DFT results

DFT (LDA) run on polar Pca2₁ ZrO2 with cation-site fractions of 3.12% Al and 3.12% V, no applied stress, random alloy modelled by one Zr30AlVO64 SQS, single-domain, axis convention: 1 the longest axis, 3 parallel to P on the fluorite-referenced branch (remark: not checked against measurements) finished: piezoelectric constant d33 = -3.0 pm/V, piezoelectric constant d31 = -3.1 pm/V, piezoelectric constant d32 = -3.0 pm/V, piezoelectric constant d15 = -3.7 pm/V, piezoelectric constant d24 = 13.5 pm/V, piezoelectric constant d33,f of a clamped film (along c) = -5.04 pm/V
dielectric-dependent range-separated hybrid r2SCAN run on substitutional defect Ta_Hf in an unsupported 1T-HfS2 sheet one monolayer thick (remark: depends on the cell's size; such values missed their lab check) finished: transition level above valence band (0/-1) = 2.47 eV, transition level below conduction band (0/-1) = 0.59 eV, transition level relative to the vacuum level (0/-1) = -5.03 eV
HSEsol run on alpha-quartz SiO2 in P3221, Ge on Si's site next to interstitial Cu, in its lowest form at each charge (remark: not checked against measurements) finished: lowest principal value of the elastic dipole (positive if it expands the crystal) (charge +1, Fermi level at the valence band top) = 0.7 eV, middle principal value of the elastic dipole (positive if it expands the crystal) (charge +1, Fermi level at the valence band top) = 1.4 eV, highest principal value of the elastic dipole (positive if it expands the crystal) (charge +1, Fermi level at the valence band top) = 3.6 eV
DFT (LDA) run on bilayer of PtSSe (S-Pt-Se from the bottom) on PtSSe (Se-Pt-S from the bottom) in AcB CbA stacking, bottom-up stacking notation, uppercase anions (remark: not checked against measurements) finished: interlayer spacing between the facing atomic planes = 2.852 Å, interlayer shear mode of rigid layers = 10.9 cm-1, interlayer breathing mode of rigid layers = 30.3 cm-1
RPBE run on cluster of 4 Nb atoms on the bare NiAl(110) surface, most stable cluster geometry obtained, surface reaction not included (remark: the same calculation in r2SCAN+rVV10 missed its lab check) finished: binding energy per atom against isolated adatoms (positive if bound) = 1.26 eV, energy to detach one atom as an isolated adatom = 1.93 eV, energy per atom relative to the bulk metal = 1.20 eV, binding energy per atom against free atoms (positive if bound) = 5.18 eV, energy to split into adsorbed clusters of 2 and 2 atoms = 2.29 eV
r2SCAN+rVV10 run on Br/Al(100) with 0.8 Br atoms nm⁻² adsorbed on the originally clean surface, removal of one surface atom as AlBr(g), lateral cell area of 1.27 nm² (remark: not checked against measurements; an upper bound) finished: removal energy (at the easiest site found, with any ligands taken from the surface) = 2.52 eV
r2SCAN+rVV10//rev-vdW-DF2 run on the reaction H2* → 2 H* on Ru/Si-terminated CsCl-type RuSi(110) precovered with 14.4 H per nm², 0.97 nm² cell (remark: not checked against measurements) finished: reaction energy (each species adsorbed separately) = -0.29 eV
LAK on r2SCAN geometries run on amorphous indium-gallium oxide (1:1 In:Ga), Ga atom (bonded to 4 O; to 5 O without the defect; 3.95 Å from the defect) at interstitial H (charge -1; as a hydroxyl; nearest metals Ga at 2.3 Å, Ga at 2.6 Å, In at 2.6 Å, Ga at 2.7 Å and In at 2.7 Å) (remark: such values missed their lab check; a learned potential made the glass; metals trap two of the electrons, and in HSE06 such forms are almost never as stable as charge +1; includes a lasting rearrangement of the glass) finished: quadrupole coupling C_Q of ⁷¹Ga = -20.3 MHz
r2SCAN ΔSCF on r2SCAN+rVV10 geometries run on bare (111)-oriented rhodium surface, N atom (in C8H24N4Ta; bonded to 2 C and Ta; N-C 1.44 Å, N-Ta 2.06 Å) of reacted Ta(NMe2)5 (split into C8H24N4Ta (on Rh) and C2H6N (on Rh)), coverage 1.01 × 10¹⁴ cm⁻² (remark: not checked against measurements; other products may be lower) finished: initial-state part of the N 1s shift (relative to N bonded to 2 C and Ta in gaseous Ta(NMe2)5, a mean over 5 such atoms, after adding the adsorbate-free surface's work function) = 1.78 eV
DD-RSH-CAM run on tetragonal BaTiO3 in P4mm, C on O's site, on the 2c site with 2 Ti neighbours at a mean 1.99 Å (remark: the perfect host is probably unstable at 0 K) finished: distance from the C atom to its nearest neighbour, O (charge +6) = 1.26 Å, displacement of the C atom from the lattice site (charge +6) = 2.83 Å
r2SCAN+rVV10 run on fluorinated β-Ga2O3(010), θ(F) = 11.6 nm⁻², ligand transfer F* + B(CH3)3 → CH3* + BF(CH3)2, which hands CH3 to a top Ga atom (originally bonded to 3 F and 2 O), lateral cell area of 1.37 nm² (remark: the surface is metastable, as it has a lower form) finished: zero-point correction to the activation barrier (from the adsorbed state) = -0.01 eV, zero-point correction to the transition-state energy (relative to the separated reactants) = 0.00 eV, zero-point correction to the adsorption energy before reaction = 0.01 eV, zero-point correction to the reaction energy (from the separated reactants to the separated products) = 0.02 eV
ωB97M-V//ωB97X-D3(BJ) run on loss of the hmds ligand from gas-phase BCl2(hmds) to give BCl2, hmds: bis(trimethylsilyl)amido (remark: not checked against measurements) finished: bond dissociation energy at 0 K = 5.73 eV
ωB97M-V/SMD//B3LYP-D4 run on the second intermediate in the aqueous oxidation of the Al-P bond of Al(OH)2(H2O)-PH2 (a cluster model of AlP) by H2O2, 3 further explicit waters, etchant at 1 mol/L, multistep oxidation; at this point: with the bond whole and a new group other than water on the metal finished: Al-P Wiberg bond order (bond to the leaving group) = 0.41, intrinsic atomic orbital charge on the central Al = 1.38 e, intrinsic atomic orbital charge on the leaving P = 0.20 e
PBEsol on r2SCAN+rVV10 geometries run on MFM capacitor at V = 0 (film: Pca21 ZrO2 (001), both electrodes: Pt (110)), 8 cation planes thick, fcc Pt strained to fit the film, abrupt single-domain model, polarization counted from cubic fluorite, polarized from bottom to top, with one O moved from the film's outermost layer into the electrode at the bottom interface, one per 80 Å², neutral cell (remark: the same calculation in r2SCAN+rVV10 missed its lab check; the electrode is strained by up to 5.3%; an electrode reconstructed; the defect may be spread over several sites) finished: energy to move that O into the electrode = 3.19 eV
DFT-r2SCAN run on AlMo3 in Pm-3n, no. 223, Al-site Re (remark: not checked against measurements) finished: solution energy (against bulk Re and bulk Al) = 1.66 eV
DD-PBE0 on HSE06 geometries run on zircon-type O4SiZr, O-site F complexed with O-site N, charge -1, spin 1/2, about Cs symmetry, nucleus: Zr with 7 O at 2.15 to 2.32 Å and 1 F at 2.26 Å, with the most spin (remark: hardly checked against measurements for such a metal; this charge is never the stable one; much of the isotropic part may be the PAW potential's error; the isotropic part is numerically unsure by about 3 MHz; the orbital term is left out, and may be large; the isotropic part lacks core polarization) finished: isotropic ⁹¹Zr hyperfine coupling a = 188 MHz